Simulation summary

Al3InP3As (No. 160), neutral antisite In on the P sublattice (next to 1 Al and 3 In), 32-atom cell, from the pure elements by PBEsol+D3(BJ) (remark: doubtful: it includes the strain energy of another functional's geometry) → formation energy 2.5 eV
HgZrS2(11-20) surface (No. 166), 5.4 Å film by PET-MAD-S 1.6 (machine-learned potential) → γ_surf 0.7 J m⁻²